LiNi4Sb (space group F-43m) was studied in PET-OMat-S (machine-learned potential), where its modulus of rigidity (Hill average) equals 48.79 GPa, its modulus of elasticity (Hill average) equals 130.2 GPa, its c11 equals 182.2 GPa, its c12 equals 104.7 GPa, its c44 equals 56.94 GPa and its ν_H equals 0.334.